First-principles data

Rh3PtAl4 (#47) was studied in r2SCAN meta-GGA, where its lowest zone-centre optic mode frequency (negative when imaginary) equals 95.55 cm^-1.
TaRh (#129) was studied in r2SCAN meta-GGA, where its N(E) within ~0.2 eV of EF equals 0.801 states/eV per atom, its mean Fermi speed equals 3.503 10⁵ m/s, its direction-averaged Drude plasma frequency equals 5.527 eV, its in-plane Drude plasma frequency equals 6.254 eV, its intraband plasma energy for polarisation parallel to the c axis equals 3.663 eV and its orientation-averaged ρλ product equals 8.388 10⁻¹⁶ Ω m².
Within HSE06 hybrid DFT, MgLu3O (#221) is found to have a volume per atom of 21 Å³/atom.
TiSeTe (#186) was studied in HSE06+D3(BJ), where its calculated electronic band gap equals 0.0 eV.